DFT results

bixbyite In2O3, Zn(In)-V(In) pair, charge -1, spin 1/2, on the In site with 6 O at a mean 2.18 Å and the In site with 6 O at a mean 2.19 Å, about C1 symmetry, nucleus: In with 5 O at 2.09 to 2.20 Å, 3.36 Å from the atom with the most spin
functional: PBEsol on HSE06 geometries
remark: the isotropic part lacks core polarization
isotropic hyperfine coupling constant a_iso for ¹¹⁵In: -29.0 MHz
¹¹⁵In dipolar hyperfine coupling T (A∥ = A_iso + 2T): 1.77 MHz

ethylenediamine-promoted Si–Ge bond hydrolysis of the SiGe cluster model SiH2(GeH3)-GeH3 in water, microsolvated by 3 extra waters, 1 mol/L etchant, associative route
functional: PBE0-D3(BJ)/SMD//B3LYP-D4
remark: this method missed its lab check
Gibbs free energy of the reactant complex relative to the separated reactants at 25 °C: 20.5 kJ mol⁻¹
activation free energy from the separated reactants to the first transition state (Si–O bond formation) at 25 °C: 67.7 kJ mol⁻¹
Gibbs free energy of the first intermediate (adduct) relative to the separated reactants at 25 °C: 46.3 kJ mol⁻¹
ΔG(IM2) relative to isolated reactants (bond cleaved, new group on central atom, T = 25 °C): 34.9 kJ mol⁻¹
Gibbs free energy of TS3 (H transfer) relative to the separated reactants at 25 °C: 44.2 kJ mol⁻¹
ΔG of the product complex vs. separated reactants (25 °C): -21.3 kJ mol⁻¹

gaseous PbH, name: lead monohydride
functional: B2GP-PLYP-D3(BJ)//ωB97X-D3(BJ)
remark: not checked against measurements
first vertical ionization energy: 7.23 eV
adiabatic ionization potential: 7.23 eV
electron affinity at the fixed neutral geometry: 0.78 eV
adiabatic EA: 0.80 eV
anion vertical detachment energy: 0.80 eV

the reaction CH3CHCH2* → CH2CHCH2* + H* on Co(0001)
functional: harmonic transition-state theory on RPBE//rev-vdW-DF2
log10 of the rate constant of the forward reaction in s⁻¹ at 200 °C: 6.5
log10 of the rate constant of the forward reaction in s⁻¹ at 300 °C: 7.6
log10 of the rate constant of the forward reaction in s⁻¹ at 400 °C: 8.4
base-10 logarithm of the per-site reverse rate constant in s⁻¹ at 300 °C and unit coverages: 6.7
log10 γ at 300 °C, γ = reaction probability per gas-surface collision: -9.4